DFT results

crystal, symmetry, case, theory, result
C1 N1 Ti1 Zr1, P4/mmm, +1.5% uniaxial strain parallel to [100], SevenNet-0 (machine-learned potential), lowest Γ-point phonon frequency excluding acoustic modes (imaginary reported as negative) 157.3 cm⁻¹
Cl6 Ge1 Zr1, P-31m, -, rev-vdW-DF2, density ρ 2.768 g/cm3; mean nearest-neighbor separation 2.510 Å; unit cell dimension a 6.222 Å; cell parameter along the c axis 6.736 Å; mean Ge-site bond distance (CN = 6) 2.690 Å
Ga2 Pt2 Sr1 Ti1, Imm2, at p = 1 GPa, PBE, cell volume per atom 19.8 Å³/atom
α-LiH2N, I-4, -1.5% biaxial strain in the (110) plane, HSE06@PBE, theoretical VBM–CBM gap 4.88 eV
Ge1 O8 Ti2 Zr1, I-4m2, -, PBE, formation energy -2.49 eV atom⁻¹
Mg2 Pb1 S4 Sn1, Cmmm, -, PET-OMAD-S (machine-learned potential), "polycrystalline shear modulus in the Voigt-Reuss-Hill approximation 28.28 GPa; Hill Young's modulus E_H 73.87 GPa; polycrystalline Poisson's ratio ν (Hill average) 0.306; speed of sound (longitudinal, polycrystalline) 4.569 km/s; polycrystalline shear wave velocity 2.416 km/s; elastic-constant Debye temperature T_D 289.0 K"
ordered In0.25Ga0.625Al0.125N, Cm, biaxially strained by +3% in the (100) plane, PET-OMat-S+D3(BJ) (machine-learned potential), E(ε) − E(0) 22.84 meV per atom; mean in-plane stress σ_∥ (positive = tensile) 9.441 GPa
Se2 Ta1, P63/mmc, biaxially strained by +1.5% in the (0001) plane, LDA, electronic DOS in a window of about ±0.2 eV centered on the Fermi energy 0.844 states/eV per atom